| Formula | Functional | Minimum adsorbate–surface Ta–Si distance [angstrom] | Shortest adsorbate-surface Ta-Ta bond length [angstrom] | Intramolecular Ta–I bond length of the adsorbed species [angstrom] |
|---|---|---|---|---|
| TaI/TaSi₂(101̄2) (Si-terminated) | rev-vdW-DF2 | 2.55 | 3.15 | 2.66 |